Simulation summary

trigonal Zn3Cd3SeTe5 [P3m1] (external pressure of 1.5 GPa) was studied in MACE-MPA-0 (machine-learned potential) (remark: without LO-TO splitting), where its highest Γ-point phonon frequency equals 209 cm-1.
Pb6S5Se [P-3m1] was studied in LDA (remark: without LO-TO splitting), where its highest Γ-point phonon frequency equals 235 cm-1.
CsSbCl6 [R-3] (-1.2% biaxial strain in the (0001) plane) was studied in PBEsol (remark: without LO-TO splitting), where its highest Γ-point phonon frequency equals 320 cm-1.
Within PBEsol, monoclinic AuKRbAs [P2_1/m] (-2.25% (010) biaxial strain, out-of-plane dimension fixed) (remark: without LO-TO splitting) is found to have a highest Γ-point phonon frequency of 220 cm-1.